CsSrBi in No. 129 (at a pressure of 1 GPa) was studied in PBEsol, where its calculated band gap equals 0.93 eV.